Simulation summary

compound, symmetry, case, functional, remark, result
barium tin telluride BaSn₂Te₃, C2/c, "(001) surface, d_slab = 8.7 Å", DFT-PBEsol, -, surface formation energy 0.28 J m-2
Hg₂Zn₅S₆Te, R3m, "V_S⁰ (site 5 of 6), periodic cell with 42 atoms", DFT-r2SCAN, -, calculated HOMO-LUMO gap 0.144 eV
Ti₄Fe₅Ga intermetallic, P4/mmm, -, DFT-r2SCAN, -, calculated band gap 0.00 eV
barium manganese germanide BaMn₂Ge₂, I4/mmm, "(101) surface, d_slab = 3.8 Å", DFT-r2SCAN, doubtful, E_vac − EF 4.26 eV